DFT results

crystal  space group  method  R(450 nm) [%]  R(550 nm) [%]  R(633 nm) [%]  R(650 nm) [%]
CaAu5Ga2  Immm  r2SCAN  64  72  72  72